Crystal; Space group; Functional; Remark; Magnetic moment [μB per atom]
KLi3I4; Pmn21; r2SCAN; -; 0.0
aluminum metaborate (AlB3O6); P1; r2SCAN; -; 0.0
Cs3BiO4; P-421c; PBE; -; 0.0
rock-salt lutetium bismuthide; -; r2SCAN; -; 0.0
K2PdH6; Fm-3m; r2SCAN; -; 0.0
LaPt2AlGe; P4/nmm; r2SCAN; -; 0.0
Mo3O(P2O7)2; Pmmn; r2SCAN+U; -; 0.0
LuPt2Ge2; P4/nmm; r2SCAN; -; 0.0
NaCoMoO4(OH); Cc; r2SCAN+U; -; 0.0
Sr2MgTeO6; I4/m; r2SCAN; -; 0.0
TaNSe; P4/nmm; r2SCAN+rVV10; -; 0.0
NaLaVO4; P4/nmm; r2SCAN+rVV10; -; 0.0
CsVP2S7; C2; PBE; -; 0.0
Hf8Pt3B6; Cmmm; r2SCAN; -; 0.0
TlPtAuS2; Pnma; r2SCAN+rVV10; -; 0.0
MgFe2PdO6; R3; r2SCAN+U; -; 0.0
silver chromium thiophosphate (AgCrP2S6); P2/c; r2SCAN; -; 0.0
Zr2Br3Cl; Cm; r2SCAN+rVV10; -; 0.0
V4Co2Ni3Si3; Amm2; r2SCAN; -; 0.1
CsPd2Hg3; P6/mmm; r2SCAN+rVV10; -; 0.0
EuPb3; Pm-3m; PBE; -; 0.0
Mn5Fe3As4; P-42m; PBE; -; 0.0
antifluorite K2PtCl6; Fm-3m; r2SCAN; -; 0.0
Nb2W2Fe3; P6/mmm; r2SCAN; -; 0.0
EuH2B2O5; P31m; r2SCAN; the magnetic order is undecided; 0.7
HfSiS; P4/nmm; r2SCAN; -; 0.0
SOBr2; Pca21; r2SCAN+D4; -; 0.0
BeCN2; Pc; r2SCAN+rVV10; -; 0.0
Al3B2P3O12(PO4)2; I-4; r2SCAN; -; 0.0
Li4Mn3O7; P1; r2SCAN; -; 0.8
lead(II) fluoride (PbF2); P-62m; r2SCAN+rVV10; -; 0.0
KCuHfTe2S; Cmcm; r2SCAN+rVV10; -; 0.0